Simulation summary

Formula & Space group & System & Functional & Remark & Result \\
\hline
Heusler Fe₂MnSi & - & ε_biax = +1% in the (001) plane & r2SCAN & - & density of states within about 0.2 eV of the Fermi energy 0.937 states/eV per atom; Fermi-surface average of v_F 2.995 10⁵ m/s; spin polarisation in the vicinity of the Fermi level -33.48 %; largest atomic spin magnetic moment 2.572 μB \\
CdBeSi₂As₄ & I-4 & - & PBEsol & doubtful & m_e* 0.24 m_e \\